First-principles data

PET-OMat-S+D3(BJ) (machine-learned potential) run on 4H-SiC, antimony atom occupying a silicon lattice site (site 2 of 2), sublattice concentration 1/16 finished: substitutional energy = 3.6 eV
DFT (PBEsol) run on HfSiO4 in I41/amd finished: unit-cell edge length a = 6.581 Å, cell length c = 5.965 Å, density ρ = 6.956 g/cc, average nearest-neighbor distance ⟨d_NN⟩ = 1.711 Å, separation of the closest pair of atoms = 1.631 Å [expt.: a = 6.573 Å (zircon type (hafnon), synthetic), density = 6.95 g/cm³ (zircon type (hafnon), synthetic)]